First-principles data

At the DFT (r2SCAN) level, Li<sub>4</sub>S<sub>3</sub>OH<sub>4</sub> [Pm, #6] (remark: doubtful: the cell and its end members may not have kept one structure) shows a mixing energy relative to LiOH and LiSH in the Ama2 structure of 23.84 meV per atom.